DFT results

Q: What does DFT (r2SCAN) give for an O atom (neighbours Ga at 1.84 Å (which has 4 O), Zn at 2.06 Å (5 O), In at 2.10 Å (5 O); 3.33 Å from the defect) at an O vacancy (charge +1; the missing O was bonded to 3 In and 1 Zn; nearest metals Zn at 1.8 Å, In at 2.2 Å, In at 2.4 Å, In at 2.5 Å and Zn at 3.0 Å) in InGaZnO4 (amorphous) (remark: not checked against measurements; a learned potential made the glass; this form is never the stable one in HSE06)?
A: The ¹⁷O a_iso is -32.5 MHz, the ¹⁷O HFC tensor principal value of least magnitude is -22.6 MHz, the ¹⁷O hyperfine principal value (intermediate in magnitude) is -22.7 MHz and the ¹⁷O hyperfine tensor eigenvalue of greatest magnitude is -52.2 MHz.